{"formula": "Si(111) surface with each topmost Si atom bonded to one Br atom", "case": "etch step (*Si)3SiBr + HCl(g) → (*Si)2SiBrCl + *SiH (HCl breaking the Si-Si back bond), in-plane cell area of 1.15 nm²", "xc": "r2SCAN+rVV10", "final-state length of the newly formed Si–Cl bond [Å]": 2.04, "final-state length of the newly formed Si–H bond [Å]": 1.50}
{"formula": "slab of Si0.5Ge0.5(100) with OH and H bonded to the Si and Ge atoms of each dimer, respectively, on alternating sides of the row", "case": "etch step (*Ge)(*GeH)(*Si)Si(OH) + HCl(g) → (*Ge)(*Si)SiCl(OH) + *GeH2 (HCl breaking the Si-Ge dimer bond), Si site with initial bond lengths Si–O 1.66 Å, Si–Si 2.36 Å, Si–Ge 2.40 and 2.46 Å, cleavage of the 2.46 Å bond, 1.22 nm² surface cell", "xc": "r2SCAN+rVV10", "remark": "one random arrangement of the alloy", "final-state length of the newly formed Si–Cl bond [Å]": 2.08, "final-state length of the newly formed Ge–H bond [Å]": 1.53}